Task: estimate the PBE result for WMo₃Se₅Te₃ (P3m1, #156) (remark: doubtful: the gap is so narrow that the bands may be inverted).
Answer: effective mass of electrons 0.75 m₀